Simulation summary

When Pt2Si in I4/mmm (+3.6% biaxial strain in the (100) plane, other dimensions held) is calculated with hybrid DFT (HSE06), the N(E) within ~0.2 eV of E$_F$ is 0.210 states/eV per atom, the average v$_F$ is 12.65 10⁵ m/s, the energy relative to the unstrained structure is 54.24 meV atom⁻¹ and the average in-plane stress (tensile positive) is 13.88 GPa.
We ran AM05 on MgGa6Al in P4/mmm (at 7.5 GPa) and found that its N(E) within ~0.2 eV of E$_F$ is 0.349 states/eV per atom.
We ran DFT (r2SCAN) on tetragonal SrAu$_3$Ga in #129 and found that its N(E) within ~0.2 eV of E$_F$ is 0.274 states/eV per atom.
When tetragonal CdRuNi$_2$C in #123 (+4.5% uniaxial strain along [100]) is calculated with hybrid DFT (HSE06), the N(E) within ~0.2 eV of E$_F$ is 0.117 states/eV per atom, the energy relative to the unstrained structure is 17.12 meV atom⁻¹ and the uniaxial stress (tension positive) is 9.912 GPa.
We ran HSEsol on orthorhombic NbWAl$_2$Rh$_2$ in #44 and found that its N(E) within ~0.2 eV of E$_F$ is 0.641 states/eV per atom.
We ran DFT (r2SCAN) on tetragonal YbCoIn$_5$ in #123 and found that its N(E) within ~0.2 eV of E$_F$ is 0.390 states/eV per atom.
We ran DFT (PBEsol) on tetragonal YCoIn$_5$ in #123 (+2.4% uniaxial strain along [001], other dimensions held) and found that its N(E) within ~0.2 eV of E$_F$ is 0.367 states/eV per atom, its energy relative to the unstrained structure is 4.997 meV atom⁻¹ and its uniaxial stress (tension positive) is 3.028 GPa.
When hexagonal CrN in #187 is calculated with TPSS, the N(E) within ~0.2 eV of E$_F$ is 0.718 states/eV per atom and the average v$_F$ is 3.293 10⁵ m/s.
When cubic IrAu$_3$ in #221 is calculated with MS2, the N(E) within ~0.2 eV of E$_F$ is 0.750 states/eV per atom and the average v$_F$ is 3.725 10⁵ m/s.
We ran DFT (r2SCAN) on Sc4Zr2Al2SiC in I4/mmm (-1.2% uniaxial strain along [100]) and found that its N(E) within ~0.2 eV of E$_F$ is 0.444 states/eV per atom, its energy relative to the unstrained structure is 1.193 meV atom⁻¹ and its uniaxial stress (tension positive) is -1.496 GPa.
When orthorhombic MnPt$_3$Pd in #44 is calculated with DFT (r2SCAN) (remark: not the ground state), the N(E) within ~0.2 eV of E$_F$ is 0.980 states/eV per atom, the degree of spin polarisation around E$_F$ is 14.42 % and the highest spin magnetic moment among all atomic sites is 3.906 μ_B.
We ran HISS on monoclinic Nb$_2$NiSb in #11 and found that its N(E) within ~0.2 eV of E$_F$ is 0.453 states/eV per atom.